Simulation summary

Formula	Case	Functional	Remark	Result
amorphous GaZnO_x (Ga/Zn = 1/5)	Ga atom (bonded to 4 O at 1.82 to 1.89 Å) (the lower in coupling of 2 such), quenched sample no. 7, free of defects	HSE06 on r²SCAN geometries	such values missed their lab check; a learned potential made the glass	quadrupole interaction constant C_Q of the ⁷¹Ga nucleus 12.2 MHz
amorphous GaZnO_x (Ga/Zn = 5/1)	Ga atom (bonded to 4 O; 3.83 Å from the defect) at an O vacancy (charge 0; the missing O was bonded to 2 Ga and 1 Zn; nearest metals Ga at 1.2 Å, Ga at 1.6 Å, Zn at 2.5 Å, Ga at 3.1 Å and Ga at 3.3 Å)	HSE06 on r²SCAN geometries	such values missed their lab check; a learned potential made the glass	quadrupole interaction constant C_Q of the ⁷¹Ga nucleus -12.7 MHz
amorphous In-Ga-Zn oxide (In:Ga:Zn = 3:2:1)	Ga atom (bonded to 4 O; 2.52 Å from the defect) at interstitial H (charge -1; as a hydroxyl; nearest metals Ga at 2.5 Å, In at 2.6 Å, Zn at 2.6 Å, Zn at 3.0 Å and In at 3.1 Å)	r2SCAN meta-GGA	such values missed their lab check; a learned potential made the glass; it may ionize in a larger cell; metals trap two of the electrons, and in HSE06 such forms are almost never as stable as charge +1; includes a lasting rearrangement of the glass; the sign means little, as η is near 1	quadrupole interaction constant C_Q of the ⁷¹Ga nucleus 26.6 MHz; asymmetry parameter of the nuclear quadrupole interaction 0.99
amorphous In-Ga oxide (In:Ga = 1:2)	Ga atom (bonded to 4 O; 3.83 Å from the defect) at an O vacancy holding one H (charge +1; as H on metal; the missing O was bonded to 1 In and 2 Ga; nearest metals Ga at 1.9 Å, In at 2.3 Å, Ga at 2.5 Å, Ga at 2.8 Å and Ga at 3.5 Å)	LAK on r²SCAN geometries	such values missed their lab check; a learned potential made the glass	quadrupole interaction constant C_Q of the ⁷¹Ga nucleus 20.3 MHz